{"formula": "Mn3Au3O8", "sg": "R32", "xc": "PET-OMat-S (machine-learned potential)", "remark": "without LO-TO splitting", "highest-frequency Γ mode without LO–TO splitting [cm^-1]": 571}